## tausonite (SrTiO3)
revPBE results
remark: doubtful: it includes the strain energy of another functional's geometry
energy per atom referenced to the P4mm structure: 2.99 meV/atom

## AgBiO2 (C2/m, #12)
DFT-PBE results
remark: doubtful: it includes the strain energy of another functional's geometry
energy per atom referenced to the P4mm structure: -215.4 meV/atom

## orthorhombic perovskite KNbO3
MS2 results
energy per atom referenced to the P4mm structure: -1.36 meV/atom

## cubic PbTiO3, started as Pmmm
DFT-PBEsol results
energy per atom referenced to the P4mm structure: 15.91 meV/atom